At the LAK level, K₂Mg₃SiP₄ (C222, orthorhombic) shows a total magnetic moment per atom of 0.00 Bohr magnetons per atom.

At the DFT-r2SCAN level, Fe₃Si₂ (C2/m, monoclinic) shows a formation energy of -0.23 eV per atom.

According to DFT-PBE, Li3LaAs2 (P-3m1) has a calculated min. direct gap of 0.88 eV.

According to DFT-r2SCAN, K₃Pt₄Au₂ (Imma, orthorhombic) has a formation energy of -0.31 eV per atom.